* O vacancy in the vicinity of the a-InGaZnO4/a-Al2O3 interface, 0.6 Å into the amorphous Al2O3 from interface 1, total charge 0, reaction: the O vacancy + H2 → 2 H on its cations: r²SCAN+rVV10 (remark: one path at one site in one model; may include a change elsewhere in the stack; its electrons have left the vacancy; not checked against measurements) activation energy for the reverse reaction, Ea,r 0.92 eV